First-principles data

Task: estimate the transition-state theory on r²SCAN+rVV10 (no better than guessing on published processes) result for the initial uptake of MoO2Cl2 after the inhibitor (dimethylamino)trimethylsilane (100 Pa; a layer with a one-molecule gap in each cell wherever it stays) on bare Mo(110) versus 4H-SiC(0001), with one H on each top Si atom (precursor gas at 10 Pa) (remark: this method missed its lab check on sticking probabilities; first steps on ideal surfaces, not a film's selectivity; the limits are for a further step that takes 1 s or no time; this approach missed its lab check on selectivity; uptake on Mo(110) may be too high).
Answer: lower limit of log10 of the uptake rate on Mo(110) over that on H-terminated SiC (400 °C) 11.3, lower limit of log10 of the uptake rate on Mo(110) over that on H-terminated SiC (550 °C) 10.1, upper limit of log10 of the uptake rate on Mo(110) over that on H-terminated SiC (400 °C) 12.4 and upper limit of log10 of the uptake rate on Mo(110) over that on H-terminated SiC (550 °C) 13.2